DFT results

Q: What does r2SCAN give for the (102) ordered Hg0.5Cd0.25Zn0.25S surface in I-42m, tetragonal (outermost layer S, subsurface Hg2CdZnS2, from the bulk band edges)?
A: The conduction band minimum below the vacuum level is 5.17 eV.

Q: What does r2SCAN give for the (110) ordered Hf0.8Zr0.2N surface in I4/m, tetragonal (outermost layer HfN, subsurface HfN and HfN and, on the other side, outermost layer ZrN, subsurface HfN)?
A: The γ_avg is 2.30 J m-2 and the average tensile surface stress (τ_11 + τ_22)/2 is 2.6 N/m.

Task: estimate the r2SCAN result for the (010) surface of Ca8Ga2Al in C2/m (ending in Ca8Ga2Al over Ca8Ga2Al).
Answer: scalar surface stress ½ Tr f (positive if tensile) 0.4 N/m

Task: estimate the r2SCAN result for the (101) CuSrSeF surface in P4/nmm, tetragonal (outermost layer Se, subsurface CuF).
Answer: outward relaxation of surface Se atoms relative to the slab center -0.03 Å